GdHfTaO₆ (P2₁/c) by r2SCAN → computed band gap 4.65 eV
MgBeTe₂ (Pna2₁) by HSE06 → computed band gap 3.24 eV
Ti₅Au₄ (I4/mmm) by r2SCAN → computed band gap 0.00 eV
Na₁₇BaMg₁₈RhBi₁₇ (Cm) by HSE06 → computed band gap 0.00 eV